compound, symmetry, case, functional, remark, result
monoclinic zirconium dioxide, "P2_1/c, #14", "Ti-vacancy pair (Ti_Zr–V_O), +1 charge state, spin-1/2, at the O site with 3 Zr neighbors at an average distance of 2.09 Å, near-C1 symmetry", PBEsol on HSE06 geometries, -, total oxygen spin population 0.15 electrons; total titanium spin population 0.73 electrons; total zirconium spin population 0.12 electrons
rutile tin dioxide, "P4_2/mnm, #136", "Zn-Zn pair (Zn_Sn–Zn_Sn), charge state -3, total spin 1/2, point group approx. Cs", DD-PBE0 on HSE06 geometries, -, total oxygen spin population 1.01 electrons; total tin spin population -0.01 electrons; total zinc spin population 0.00 electrons
quartz (silica), "P3_221, #154", "Te replacing O (Te_O), +1 charge state, S = 1/2, symmetry close to C1", HSE, -, total oxygen spin population 0.22 electrons; total silicon spin population 0.01 electrons; total tellurium spin population 0.77 electrons
anatase titanium dioxide, "I4_1/amd, #141", "Sc replacing Ti (Sc_Ti), charge state 0, total spin 1/2, approximate point group C2v", HSE, "a lower, rearranged state exists", total oxygen spin population 1.06 electrons; total scandium spin population 0.00 electrons; total titanium spin population -0.05 electrons
zircon-type ZrSiO4, -, "Zr vacancy (V_Zr), -1 charge state, S = 1/2, symmetry close to C1", HSE, this charge is never the stable one; the state is in doubt, total oxygen spin population 1.01 electrons; total silicon spin population -0.01 electrons; total zirconium spin population -0.01 electrons
wurtzite ZnO, P63mc, "Os on Zn's site, charge +3, spin 1/2, about Cs symmetry", PBEsol on HSE06 geometries, -, total oxygen spin population 0.33 electrons; total osmium spin population 0.62 electrons; total zinc spin population 0.05 electrons